Relaxed structures from a DFT study of these cases:
- an O vacancy with added N near the interface of amorphous Hf0.5Zr0.5O2 on amorphous SiO2
- an O vacancy near the interface of amorphous Hf0.5Zr0.5O2 on amorphous SiO2

They can include metastable forms and reference structures, such as a clean host or a free molecule. Learned potentials proposed many of the starting structures, and made any amorphous part.

A periodic cell (Hf20NO149Si35Zr20, charge +4, net moment 1 μB), relaxed in r2SCAN:
225
Lattice="11 0 0 0 11 0 0 0 24.4819" pbc="T T T"
O 6.96 3.645 0.048
Hf 7.949 7.329 -0.002
Si 7.916 2.322 0.085
Zr 3.206 10.807 0.106
O 0.555 8.657 0.349
O 1.14 3.244 0.56
O 6.96 1.214 0.881
Hf 4.222 7.54 0.902
O 9.255 2.735 0.959
Zr 10.489 4.62 0.965
O 1.529 0.225 1.219
O 6.142 7.968 1.194
Hf 10.713 10.283 1.164
O 8.629 5.772 1.314
O 8.963 8.662 1.336
Zr 7.205 10.02 1.43
O 3.87 0.814 1.842
O 9.008 0.114 1.942
Zr 2.129 2.059 2.078
O 3.159 9.069 2.058
O 0.549 5.88 2.223
Hf 5.639 1.881 2.522
O 4.146 3.286 2.515
O 3.382 6.566 2.54
O 5.738 10.679 2.849
O 0.217 1.549 2.945
O 7.331 2.961 2.894
O 0.229 9.123 2.875
Hf 9.254 1.88 2.997
Hf 7.81 4.944 3.011
O 9.736 4.085 3.097
Hf 1.723 7.742 3.225
Zr 9.351 8.267 3.345
O 7.534 9.129 3.304
Zr 3.682 10.398 3.503
O 5.912 5.436 3.623
O 1.625 3.498 3.656
Zr 3.927 4.939 3.728
O 2.595 1.015 3.982
Zr 0.309 5.05 4.099
O 8.343 6.589 4.139
O 8.209 0.612 4.332
O 0.012 7.177 4.39
O 5.503 1.5 4.493
O 2.735 8.671 4.669
O 2.157 5.78 4.808
Zr 6.656 10.154 4.782
Hf 1.171 1.972 5.08
O 10.065 2.377 5.136
O 9.292 9.035 5.306
O 4.624 10.192 5.31
O 3.815 3.653 5.441
O 7.595 4.391 5.351
O 6.121 8.185 5.464
O 0.286 0.145 5.568
Zr 6.586 6.212 5.598
O 4.482 6.216 5.663
O 10.288 5.262 5.84
Zr 9.244 0.354 6.036
Hf 4.494 1.83 6.114
Zr 10.009 7.356 6.211
Hf 4.191 8.302 6.234
Zr 9.074 3.673 6.392
O 2.503 1.161 6.608
O 1.304 3.415 6.646
Hf 2.794 5.091 6.684
O 7.341 10.646 6.664
O 8.206 6.689 6.978
O 0.539 8.273 7.146
O 8.558 1.857 7.211
Zr 0.991 10.346 7.225
O 6.034 2.664 7.268
O 4.909 0.453 7.633
O 2.772 9.455 7.65
O 3.416 6.806 7.796
O 9.909 10.375 7.792
O 1.21 5.771 7.942
O 6.024 5.716 8.009
O 5.167 8.656 8.024
O 3.62 3.732 8.084
Zr 6.855 0.875 8.203
O 9.432 4.356 8.307
Zr 2.081 2.306 8.383
O 0.76 0.781 8.668
Hf 1.748 7.683 8.748
Hf 5.55 3.829 8.833
Hf 7.95 6.044 8.887
Hf 4.166 10.258 9.103
Zr 0.029 4.958 9.343
O 9.835 6.767 9.302
Hf 4.96 7.222 9.382
O 3.306 1.165 9.518
O 8.363 1.067 9.648
O 6.183 10.387 9.65
Zr 10.145 10.959 9.733
O 7.381 4.287 9.794
O 6.972 7.488 9.825
O 0.517 9.174 9.756
O 1.207 3.373 9.876
O 3.289 8.34 9.881
O 5.79 2.204 9.998
O 4.645 5.169 10.315
O 1.109 6.55 10.518
Hf 8.523 2.805 10.709
O 9.12 9.446 10.763
Zr 10.378 7.837 10.943
O 10.366 1.559 11.049
N 3.957 4.218 11.031
O 10.048 4.163 11.104
Zr 7.097 9.32 11.111
Hf 4.276 1.719 11.329
O 4.017 10.626 11.323
O 5.157 8.301 11.361
O 2.849 4.71 11.48
Hf 0.521 2.933 11.89
O 8.854 6.851 11.881
Si 4.179 9.282 12.239
O 2.49 2.096 12.302
O 7.234 10.873 12.29
O 7.834 2.456 12.443
Hf 1.931 6.171 12.524
O 0.339 7.446 12.794
O 5.403 1.642 12.899
O 2.752 8.704 12.86
Si 6.963 1.249 13.114
O 7.103 8.189 13.102
Si 8.251 7.043 13.35
O 0.859 4.635 13.359
O 5.051 9.661 13.567
O 0.437 2.02 13.662
O 3.389 6.322 13.73
Si 1.962 1.542 13.81
O 2.131 10.956 13.805
O 7.647 5.758 14.092
O 9.306 7.806 14.34
Si 6.142 8.748 14.347
Si 2.199 9.443 14.281
Si 10.889 7.655 14.384
O 7.385 1.083 14.656
O 9.605 4.284 14.789
O 0.731 8.957 14.761
Si 0.156 4.715 14.904
O 5.494 7.415 14.943
O 2.83 2.184 14.973
O 5.017 4.74 14.998
Si 4.385 6.228 14.989
O 0.379 6.327 15.15
O 7.142 9.556 15.292
Si 8.23 4.933 15.382
O 3.177 9.164 15.506
Si 7.734 -0.001 15.794
O 7.181 3.87 15.996
O 0.791 3.937 16.134
O 9.312 0.022 16.163
O 4.999 2.371 16.349
Si 5.575 3.88 16.274
O 3.562 6.392 16.362
Si 3.458 1.9 16.453
O 8.628 5.991 16.541
O 3.206 0.373 16.869
O 0.407 1.397 16.939
Si 3.482 9.795 16.975
O 7.011 0.299 17.198
O 5.037 9.643 17.277
Si 1.008 2.865 17.353
Si 10.053 0.654 17.472
O 2.611 2.783 17.511
O 5.028 4.613 17.63
Si 4.317 6.074 17.766
O 5.553 7.087 17.928
Si 8.957 5.864 18.124
O 2.655 8.996 18.089
Si 6.236 10.257 18.142
O 9.199 1.798 18.251
O 8.932 4.319 18.521
O 10.341 6.628 18.451
O 7.128 8.993 18.628
O 10.291 10.512 18.598
O 0.307 3.296 18.746
O 3.235 6.438 18.905
Si 6.623 7.513 19.044
Si 9.731 3.069 19.106
O 7.862 6.53 19.065
Si 2.676 7.928 19.311
O 5.802 0.062 19.469
O 1.191 7.81 19.839
Si 10.682 7.301 19.884
Si 9.776 10.199 20.111
O 9.784 8.594 20.281
O 8.294 10.753 20.443
O 5.977 7.366 20.513
O 3.615 8.492 20.521
Si 6.829 0.392 20.67
O 9.463 2.871 20.697
O 6.977 1.986 20.822
O 10.47 6.173 21.046
O 10.785 10.935 21.163
Si 4.65 7.592 21.386
Si 8.137 2.775 21.62
O 3.866 6.252 21.833
O 7.595 4.24 22.027
O 6.146 10.804 22.018
Si 0.314 0.34 22.618
Si 10.627 6.551 22.61
O 1.014 7.457 22.614
O 0.887 1.875 22.661
O 5.205 8.392 22.699
O 5.043 4.152 22.844
O 2.447 4.129 22.867
O 8.371 1.979 23.046
Si 3.75 5.117 22.987
O 1.612 10.272 22.956
Si 6.553 4.564 23.224
O 9.362 7.369 23.156
Si 6.013 9.711 23.159
Si 1.482 8.667 23.54
Si 1.862 2.801 23.575
O 10.739 5.281 23.642
O 6.671 6.099 23.633
O 10.328 0.05 23.842
O 7.43 9.336 23.864
O 3.033 8.652 24.046
O 3.019 1.796 24.138
O 3.786 5.9 24.406
O 5.197 10.305 24.459

A periodic cell (Hf20NO149Si35Zr20, charge +1), relaxed in r2SCAN:
225
Lattice="11 0 0 0 11 0 0 0 24.4819" pbc="T T T"
O 7.022 3.714 0.066
Hf 8.007 7.365 0.113
Si 7.983 2.401 0.18
Zr 3.257 10.764 0.256
O 0.714 8.686 0.446
O 1.169 3.296 0.556
O 7.024 1.285 0.948
Hf 4.294 7.595 0.931
O 9.292 2.826 1.079
Zr 10.607 4.689 1.164
O 6.213 7.994 1.211
Hf 10.768 10.293 1.247
O 1.554 0.265 1.303
O 9.046 8.75 1.363
O 8.673 5.91 1.521
Zr 7.276 10.107 1.477
O 3.972 0.869 1.894
O 9.078 0.179 1.996
O 3.34 9.237 1.978
Zr 2.234 2.145 2.067
O 0.63 5.957 2.328
O 4.237 3.351 2.476
O 3.431 6.7 2.525
Hf 5.692 1.939 2.689
O 5.849 10.785 2.946
O 0.246 1.674 3.002
O 7.389 3.024 3.004
O 0.231 9.119 2.953
Hf 9.275 1.944 3.097
O 9.812 4.181 3.236
Hf 7.863 5.009 3.218
Hf 1.702 7.696 3.314
O 7.546 9.1 3.284
O 1.746 3.636 3.426
Zr 9.362 8.248 3.387
Zr 3.736 10.477 3.565
Zr 3.931 5.003 3.662
O 5.933 5.481 3.679
O 2.581 1.056 3.968
O 8.205 0.624 4.364
Zr 0.38 5.058 4.376
O 8.352 6.651 4.359
O 10.958 7.171 4.49
O 5.354 1.66 4.635
O 2.737 8.798 4.643
O 2.204 6.031 4.685
Zr 6.74 10.083 4.861
Hf 1.136 2.057 4.979
O 10.009 2.385 5.198
O 9.234 9.107 5.305
O 4.731 10.162 5.292
O 3.923 3.888 5.391
O 7.622 4.418 5.454
O 0.312 0.217 5.58
O 6.188 8.17 5.55
O 4.453 6.347 5.686
Zr 6.527 6.2 5.763
O 1.292 3.898 5.865
Zr 9.251 0.389 6.075
O 10.178 5.349 6.075
Hf 4.463 2.145 6.335
Zr 9.845 7.376 6.297
Hf 4.196 8.389 6.264
Zr 9.062 3.667 6.597
Hf 2.799 5.188 6.635
O 2.433 1.58 6.654
O 7.345 10.658 6.732
O 8.072 6.785 7.139
O 0.535 8.164 7.148
Zr 0.987 10.22 7.138
O 8.455 1.843 7.226
O 5.972 2.848 7.542
O 2.853 9.592 7.51
O 4.878 0.551 7.628
O 3.367 6.902 7.776
O 9.958 10.351 7.753
O 3.466 3.717 7.983
O 1.242 5.618 7.98
O 0.091 3.054 8.103
O 5.884 5.746 8.143
O 5.16 8.738 8.055
Zr 6.826 0.954 8.258
O 8.876 4.299 8.523
Zr 1.905 2.28 8.571
O 1.04 0.438 8.733
Hf 1.682 7.526 8.786
Hf 7.855 6.072 9.055
Hf 4.104 10.359 9.112
Hf 5.258 3.955 9.167
Zr 10.895 4.671 9.259
O 9.864 6.583 9.292
Hf 4.894 7.324 9.412
O 3.409 1.359 9.609
O 6.144 10.477 9.646
O 8.475 1.108 9.71
O 3.211 8.45 9.815
O 0.471 8.963 9.755
Zr 10.207 10.784 9.761
O 6.908 7.609 9.861
O 6 2.229 10.095
O 6.968 4.6 10.208
O 1.379 3.616 10.426
O 4.088 5.446 10.379
O 1.197 6.307 10.455
Hf 8.038 2.892 10.647
O 9.136 9.295 10.776
O 9.844 3.762 10.976
N 4.042 4.087 11.031
Zr 10.455 7.651 10.993
O 10.929 0.966 11.137
Zr 7.107 9.383 11.059
O 5.133 8.434 11.342
Hf 4.221 1.91 11.437
O 4.002 10.758 11.36
Hf 2.35 5.191 11.796
O 8.855 6.642 11.82
Hf 0.253 2.664 11.97
Si 4.215 9.424 12.268
O 7.299 10.902 12.267
O 2.42 2.087 12.44
O 7.925 2.415 12.514
O 0.519 7.325 12.649
O 5.453 1.683 12.942
O 7.226 8.205 13.046
O 2.891 8.812 12.965
Si 6.994 1.226 13.138
O 0.948 4.417 13.184
O 3.362 6.017 13.27
Si 8.338 7.011 13.288
O 5.195 9.771 13.542
O 0.339 1.949 13.844
Si 1.885 1.525 13.918
O 2.045 10.953 14.024
O 7.668 5.814 14.128
Si 0.087 7.477 14.193
O 9.483 7.729 14.19
Si 6.167 8.689 14.241
Si 2.268 9.412 14.351
O 9.626 4.201 14.532
Si 4.299 6.099 14.581
O 5.363 7.339 14.554
O 7.392 0.947 14.678
Si 0.213 4.574 14.696
O 5.019 4.649 14.758
O 0.874 8.741 14.789
O 2.797 2.234 15.018
O 0.423 6.145 15.024
Si 8.321 4.85 15.267
O 7.089 9.394 15.365
O 3.283 9.245 15.589
Si 7.675 10.867 15.829
O 7.195 3.841 15.856
O 0.702 3.825 16.029
O 3.52 6.348 15.993
Si 5.582 3.898 16.092
O 4.985 2.41 16.34
O 9.237 10.916 16.286
Si 3.438 1.972 16.481
O 8.858 5.747 16.501
O 3.179 0.462 16.944
O 0.365 1.352 16.983
Si 3.389 9.882 17.068
O 6.879 0.255 17.174
Si 0.951 2.856 17.301
O 5.032 4.726 17.39
Si 4.291 6.178 17.416
Si 10.028 0.598 17.536
O 2.555 2.847 17.522
O 5.538 7.191 17.607
O 4.852 9.694 17.649
Si 8.958 5.749 18.109
O 2.415 9.092 18.084
O 9.179 1.739 18.338
Si 6.182 10.307 18.259
O 3.229 6.541 18.579
O 10.315 6.487 18.568
O 0.242 3.339 18.676
O 8.803 4.259 18.683
O 7.069 9.017 18.674
O 10.336 10.482 18.671
O 7.777 6.54 18.801
Si 6.529 7.5 18.844
Si 9.716 3.038 19.155
Si 2.627 7.929 19.202
O 5.909 0.177 19.579
O 1.223 7.624 19.862
Si 10.691 7.201 19.967
Si 9.851 10.153 20.187
O 5.849 7.197 20.277
O 9.848 8.545 20.323
O 3.601 8.47 20.397
O 8.376 10.721 20.53
Si 6.957 0.453 20.768
O 9.605 2.857 20.771
O 7.145 2.041 20.89
O 10.467 6.14 21.184
O 10.874 10.883 21.227
Si 4.653 7.598 21.276
Si 8.287 2.823 21.718
O 3.862 6.306 21.847
O 7.735 4.296 22.073
O 6.267 10.933 22.128
O 5.33 8.48 22.473
Si 0.4 0.329 22.681
O 0.975 1.866 22.685
Si 10.643 6.592 22.733
O 1.03 7.498 22.66
O 5.151 4.238 22.793
O 2.551 4.122 22.894
Si 3.828 5.155 23.002
O 1.701 10.28 23.017
O 8.496 2.049 23.15
Si 6.652 4.63 23.239
O 9.4 7.461 23.231
Si 6.083 9.735 23.16
Si 1.924 2.812 23.619
O 6.768 6.164 23.638
Si 1.57 8.675 23.589
O 10.76 5.374 23.811
O 10.405 0.034 23.892
O 7.477 9.354 23.901
O 3.143 8.625 24.005
O 3.046 1.815 24.257
O 3.892 5.922 24.423
O 5.239 10.28 24.456

A periodic cell (Hf20NO149Si35Zr20, charge +1, net moment 2 μB), relaxed in r2SCAN:
225
Lattice="11 0 0 0 11 0 0 0 24.4819" pbc="T T T"
O 7.03 3.719 0.067
Hf 7.977 7.378 0.11
Si 7.971 2.394 0.17
Zr 3.237 10.776 0.267
O 0.683 8.691 0.467
O 1.123 3.308 0.567
Hf 4.263 7.604 0.927
O 7.009 1.291 0.953
O 9.28 2.817 1.072
Zr 10.568 4.708 1.168
O 6.18 8.022 1.196
O 1.522 0.276 1.32
Hf 10.74 10.304 1.267
O 9.007 8.751 1.383
O 8.633 5.912 1.512
Zr 7.25 10.123 1.483
O 3.945 0.894 1.901
O 9.048 0.181 2.021
O 3.351 9.274 1.958
Zr 2.199 2.16 2.075
O 0.583 5.981 2.339
O 4.205 3.373 2.485
O 3.388 6.729 2.524
Hf 5.663 1.962 2.707
O 0.205 1.68 3.022
O 7.361 3.049 3.003
O 0.194 9.139 2.976
O 5.823 10.817 2.957
Hf 9.239 1.963 3.106
O 9.777 4.198 3.234
Hf 7.827 5.035 3.217
Hf 1.654 7.705 3.325
O 7.507 9.126 3.301
O 1.69 3.652 3.419
Zr 9.325 8.285 3.43
Zr 3.701 10.499 3.567
Zr 3.918 5.037 3.654
O 5.905 5.515 3.653
O 2.546 1.08 3.975
O 8.173 0.651 4.385
Zr 0.338 5.077 4.385
O 8.32 6.671 4.376
O 10.925 7.194 4.525
O 2.719 8.819 4.619
O 5.34 1.705 4.66
O 2.176 6.053 4.684
Zr 6.703 10.118 4.875
Hf 1.096 2.083 4.981
O 9.956 2.431 5.218
O 4.696 10.2 5.295
O 3.888 3.907 5.377
O 9.182 9.127 5.354
O 7.565 4.441 5.463
O 0.249 0.258 5.597
O 6.161 8.205 5.556
O 4.451 6.355 5.681
Zr 6.52 6.238 5.794
O 1.268 3.921 5.853
Zr 9.197 0.439 6.111
O 10.13 5.365 6.087
Hf 4.163 8.414 6.254
Hf 4.437 2.196 6.358
Zr 9.803 7.394 6.351
Zr 9.003 3.71 6.617
Hf 2.781 5.219 6.61
O 2.396 1.579 6.659
O 7.295 10.713 6.761
O 8.036 6.806 7.188
O 0.467 8.276 7.169
Zr 0.938 10.321 7.178
O 8.402 1.893 7.262
O 2.788 9.641 7.495
O 4.837 0.599 7.633
O 5.926 2.905 7.619
O 3.304 6.973 7.702
O 9.915 10.449 7.822
O 1.196 5.678 7.877
O 3.443 3.734 7.982
O 5.088 8.798 8.033
O 0.086 3.076 8.073
O 5.871 5.758 8.179
Zr 6.773 1.003 8.276
Zr 1.907 2.294 8.582
O 8.867 4.359 8.564
Hf 1.633 7.57 8.724
O 1.001 0.469 8.834
Hf 4.051 10.357 9.082
Hf 5.193 4.08 9.218
Zr 10.906 4.717 9.187
Hf 7.877 6.145 9.175
O 9.896 6.698 9.191
Hf 4.822 7.334 9.433
O 3.384 1.357 9.67
O 6.094 10.531 9.664
O 8.403 1.163 9.754
O 6.835 7.698 9.808
O 3.147 8.488 9.801
Zr 10.159 10.814 9.845
O 0.435 8.981 9.861
O 5.875 2.353 10.236
O 3.967 5.6 10.213
O 1.474 3.595 10.307
O 6.934 4.639 10.254
O 1.105 6.307 10.309
Hf 8.049 2.953 10.677
O 9.077 9.264 10.768
O 9.919 3.759 10.956
Zr 10.481 7.634 11.007
Zr 7.053 9.402 11.041
O 10.796 0.985 11.289
O 5.074 8.318 11.394
O 4.055 10.632 11.373
Hf 4.265 1.685 11.54
O 8.706 6.48 11.45
N 3.688 3.795 11.722
Hf 2.397 5.558 11.829
Hf 0.425 2.73 11.852
Si 4.213 9.336 12.333
O 7.332 10.877 12.307
O 2.364 1.735 12.494
O 7.88 2.446 12.524
O 0.913 7.085 12.519
O 7.264 8.091 12.945
O 1.088 4.424 13.024
Si 8.354 6.863 12.979
O 2.793 9.009 13.012
O 5.48 1.572 13.069
Si 7.056 1.206 13.183
O 3.528 6.272 13.284
O 9.725 7.621 13.468
O 5.248 9.623 13.579
Si 1.784 1.44 14.009
O 0.432 2.367 13.982
O 7.853 5.733 13.98
Si 0.239 7.192 13.997
Si 6.33 8.618 14.232
O 1.365 10.9 14.157
Si 2.049 9.462 14.388
O 9.613 3.955 14.55
Si 0.252 4.184 14.576
Si 4.396 6.167 14.634
O 7.55 0.947 14.698
O 4.983 4.651 14.747
O 5.594 7.283 14.731
O 0.27 5.857 14.832
O 0.878 8.434 14.779
O 2.865 1.88 15.089
Si 8.399 4.792 15.209
O 7.355 9.358 15.238
O 3.134 9.521 15.559
O 7.194 3.883 15.809
Si 7.897 10.821 15.786
O 3.558 6.422 16.009
O 0.769 3.812 16.079
Si 5.592 3.901 16.067
O 9.466 10.9 16.213
O 5.044 2.397 16.321
O 8.897 5.759 16.411
Si 3.524 1.906 16.573
O 0.526 1.329 17.03
Si 3.497 9.906 17.076
O 7.156 0.124 17.179
O 3.334 0.487 17.291
Si 1.05 2.86 17.346
O 5.06 9.669 17.288
O 5.038 4.723 17.364
Si 10.166 0.576 17.525
O 2.661 2.902 17.511
Si 4.232 6.132 17.466
O 5.386 7.192 17.824
Si 8.98 5.738 18.028
O 2.628 9.005 18.079
Si 6.281 10.217 18.163
O 9.288 1.718 18.287
O 10.279 6.544 18.543
O 8.913 4.232 18.566
O 3.098 6.386 18.595
O 0.336 3.3 18.736
O 7.711 6.408 18.7
O 7.065 8.918 18.728
O 10.41 10.453 18.669
Si 6.521 7.41 18.938
Si 9.779 3.018 19.13
Si 2.659 7.842 19.209
O 5.908 0.127 19.442
O 1.208 7.7 19.832
Si 10.685 7.228 19.951
Si 9.853 10.159 20.17
O 9.823 8.553 20.329
O 5.968 7.109 20.427
O 3.682 8.349 20.373
O 8.37 10.739 20.431
Si 6.922 0.411 20.669
O 9.55 2.847 20.735
O 7.089 1.999 20.853
O 10.475 6.158 21.164
O 10.835 10.894 21.242
Si 4.697 7.522 21.332
Si 8.229 2.792 21.681
O 3.857 6.255 21.873
O 7.671 4.264 22.038
O 6.234 10.831 22.005
O 5.296 8.432 22.547
Si 0.358 0.335 22.699
O 0.925 1.873 22.7
Si 10.617 6.604 22.724
O 0.997 7.522 22.664
O 5.122 4.2 22.845
O 2.512 4.117 22.909
Si 3.803 5.123 23.041
O 1.663 10.292 23.034
O 8.449 2.034 23.125
Si 6.061 9.731 23.142
Si 6.632 4.616 23.24
O 9.363 7.465 23.215
Si 1.875 2.815 23.636
O 6.756 6.154 23.63
Si 1.534 8.688 23.606
O 10.731 5.389 23.807
O 10.362 0.036 23.909
O 7.455 9.378 23.901
O 3.107 8.633 24.012
O 3 1.827 24.274
O 5.213 10.344 24.4
O 3.862 5.909 24.45

A periodic cell (Hf20NO149Si35Zr20, charge +3), relaxed in r2SCAN:
225
Lattice="11 0 0 0 11 0 0 0 24.4819" pbc="T T T"
O 6.872 3.681 -0.001
Hf 7.924 7.344 0.005
Zr 3.256 10.94 -0.001
Si 7.822 2.356 0.068
O 0.476 8.821 0.385
O 1.125 3.26 0.54
O 6.878 1.258 0.878
O 9.159 2.772 0.936
Hf 4.159 7.591 0.939
Zr 10.429 4.601 0.954
O 1.635 0.232 1.145
O 6.082 7.981 1.191
O 8.575 5.772 1.314
Hf 10.735 10.479 1.282
O 8.885 8.65 1.359
Zr 7.153 10.022 1.443
O 3.874 0.857 1.817
O 8.889 0.116 1.943
Zr 2.086 2.053 2.072
O 0.483 5.848 2.199
O 3.141 9.052 2.186
O 4.09 3.319 2.533
O 0.075 1.398 2.623
Hf 5.589 1.908 2.566
O 3.323 6.573 2.552
O 7.274 2.989 2.906
O 0.198 9.17 2.909
O 5.732 10.728 2.89
Hf 9.177 1.887 2.983
Hf 7.786 4.972 3.037
O 9.687 4.065 3.088
Hf 1.715 7.791 3.309
Zr 9.327 8.275 3.33
O 7.484 9.106 3.324
Zr 3.676 10.439 3.527
O 1.469 3.401 3.646
Zr 3.929 4.984 3.729
O 5.897 5.472 3.658
O 2.447 0.97 3.905
Zr 0.27 5.046 4.065
O 8.36 6.588 4.163
O 8.169 0.624 4.348
O 10.979 7.18 4.376
O 5.361 1.538 4.546
O 2.118 5.752 4.786
O 2.647 8.688 4.788
Zr 6.652 10.114 4.826
O 10.092 2.348 5.067
Hf 1.21 1.993 5.166
O 7.59 4.374 5.342
O 9.284 9.051 5.308
O 4.638 10.099 5.285
O 3.735 3.682 5.393
O 6.151 8.14 5.536
O 0.324 0.163 5.579
O 4.443 6.218 5.681
Zr 6.567 6.179 5.686
O 10.28 5.246 5.825
Zr 9.266 0.314 6.011
Zr 9.99 7.34 6.2
Hf 4.55 2 6.252
Hf 4.198 8.293 6.285
Zr 9.079 3.643 6.364
O 2.59 1.199 6.592
O 1.266 3.388 6.711
Hf 2.777 5.097 6.691
O 7.368 10.635 6.682
O 8.212 6.679 6.986
O 0.548 8.223 7.143
O 8.612 1.828 7.182
Zr 1.011 10.268 7.197
O 6.099 2.732 7.392
O 4.95 0.462 7.629
O 2.8 9.443 7.685
O 3.431 6.767 7.842
O 9.956 10.355 7.779
O 1.199 5.754 7.917
O 3.656 3.686 7.997
O 6.034 5.685 8.013
O 5.172 8.65 8.056
Zr 6.9 0.907 8.213
O 9.395 4.332 8.269
Zr 2.117 2.247 8.415
O 0.886 0.648 8.697
Hf 1.766 7.649 8.776
Hf 7.941 6.014 8.902
Hf 5.47 3.851 9.045
Hf 4.224 10.268 9.127
Zr 0.014 4.897 9.292
O 9.837 6.715 9.302
Hf 4.977 7.195 9.439
O 3.433 1.24 9.538
O 8.434 1.028 9.621
O 6.239 10.393 9.63
Zr 10.203 10.897 9.739
O 1.113 3.261 9.809
O 7.001 7.488 9.83
O 0.534 9.104 9.765
O 7.396 4.302 9.861
O 3.301 8.311 9.916
O 5.978 2.172 10.08
O 4.819 5.285 10.464
O 1.104 6.481 10.47
Hf 8.475 2.758 10.713
O 9.171 9.399 10.779
N 4.119 4.151 11.023
Zr 10.408 7.759 10.952
O 10.387 1.456 11.079
O 10.04 4.091 11.076
Zr 7.142 9.329 11.088
O 2.81 4.61 11.193
O 4.073 10.682 11.321
Hf 4.344 1.842 11.367
O 5.21 8.363 11.351
Hf 0.511 2.862 11.864
O 8.882 6.773 11.873
Si 4.235 9.343 12.236
O 2.493 2.068 12.301
O 7.284 10.87 12.289
Hf 2.017 5.978 12.404
O 7.887 2.434 12.493
O 0.44 7.32 12.757
O 2.825 8.75 12.844
O 5.447 1.632 12.948
Si 7.002 1.225 13.141
O 7.168 8.182 13.092
Si 8.296 7.015 13.337
O 0.906 4.552 13.354
O 3.458 6.267 13.611
O 5.123 9.684 13.569
O 0.434 1.989 13.665
Si 1.965 1.536 13.809
O 2.136 10.956 13.859
O 7.673 5.755 14.107
Si 10.977 7.568 14.33
O 9.394 7.762 14.287
Si 6.19 8.731 14.325
Si 2.243 9.424 14.254
O 7.418 1.032 14.684
O 0.791 8.885 14.714
O 9.625 4.253 14.777
Si 0.187 4.656 14.891
Si 4.415 6.202 14.905
O 5.516 7.395 14.888
O 2.833 2.211 14.962
O 5.052 4.718 14.955
O 0.413 6.258 15.155
O 7.174 9.5 15.323
Si 8.267 4.922 15.383
O 3.228 9.148 15.478
Si 7.751 10.95 15.824
O 7.204 3.878 16.012
O 0.786 3.883 16.146
Si 5.591 3.878 16.248
O 9.324 10.981 16.214
O 5.017 2.368 16.331
O 3.573 6.379 16.27
Si 3.473 1.903 16.428
O 8.684 5.982 16.536
O 3.227 0.371 16.822
Si 3.478 9.793 16.943
O 0.425 1.356 16.978
O 7.008 0.259 17.218
O 5.013 9.62 17.321
Si 1.025 2.829 17.371
Si 10.061 0.635 17.51
O 2.631 2.759 17.515
O 5.005 4.615 17.586
Si 4.291 6.077 17.697
O 5.531 7.077 17.911
O 2.585 9.009 18.022
Si 8.981 5.87 18.124
Si 6.219 10.235 18.169
O 9.208 1.796 18.267
O 8.986 4.326 18.52
O 10.338 6.665 18.487
O 7.103 8.969 18.663
O 10.292 10.514 18.658
O 0.335 3.261 18.773
O 3.18 6.451 18.809
O 7.841 6.5 19.037
Si 6.599 7.478 19.04
Si 9.751 3.065 19.121
Si 2.655 7.946 19.244
O 5.778 0.055 19.485
Si 10.692 7.331 19.921
O 1.201 7.844 19.861
Si 9.752 10.214 20.163
O 9.784 8.611 20.337
O 3.655 8.525 20.394
O 5.96 7.305 20.511
O 8.255 10.749 20.457
Si 6.805 0.419 20.675
O 9.449 2.89 20.709
O 6.965 2.015 20.771
O 10.508 6.206 21.084
O 10.714 10.98 21.23
Si 4.624 7.634 21.338
Si 8.101 2.805 21.605
O 3.777 6.345 21.811
O 7.549 4.27 21.991
O 6.13 10.884 22.049
O 0.874 1.947 22.629
O 5.15 8.481 22.627
Si 0.286 0.417 22.661
Si 10.63 6.594 22.651
O 0.996 7.526 22.702
O 2.389 4.228 22.847
O 4.985 4.243 22.778
O 1.59 10.345 22.949
O 8.294 2.004 23.031
Si 3.696 5.206 22.964
Si 6.005 9.741 23.149
Si 6.501 4.616 23.181
O 9.341 7.388 23.17
Si 1.842 2.879 23.544
O 6.64 6.149 23.588
Si 1.432 8.77 23.611
O 10.719 5.301 23.651
O 7.408 9.336 23.848
O 10.341 0.198 23.928
O 3.054 1.893 24.028
O 2.992 8.751 24.111
O 3.753 5.975 24.389
O 5.208 10.316 24.471
